Sc₃Pt₄Ge₄ [Immm] by r²SCAN -> cell volume per atom 17 A^3/atom